Compound & System & Theory & Remark & Mean energy of the majority-spin Ta d level in the conduction band (above the valence band edge) [eV] & Bottom of the majority-spin Ta d level in the conduction band (above the valence band edge) [eV] & Top of the majority-spin Ta d level in the conduction band (above the valence band edge) [eV] & Filling of the majority-spin Ta d level in the conduction band [%] & Share on Ta of the majority-spin Ta d level in the conduction band [%] \\
\hline
β-Ga2O3:Ta (C2/m) with [Ta] = 1.6×10²¹ cm⁻³ (4.17% of the Ga sites) & uncharged dopants in a regular array, each next to 6 oxygen atoms, r2SCAN lattice as before doping, SOC ignored & HSE06 on r2SCAN geometries & not checked against measurements & 6.01 & 5.94 & 6.09 & 0.0 & 73 \\
C2/m β-Ga2O3 with 1.67% Ta substitution on the Ga sublattice (6.3×10²⁰ dopants/cm³) & uncharged dopants in a regular array, each next to 6 oxygen atoms, r2SCAN lattice as before doping, SOC ignored & TASK on r2SCAN geometries & not checked against measurements & 5.14 & 5.11 & 5.16 & 0.0 & 76 \\